Computed values

r2SCAN+rVV10 run on tetragonal Mg₄ZnGa intermetallic in P4/mmm, (110) surface, 6.9 Å thick finished: workfunction = 3.9 eV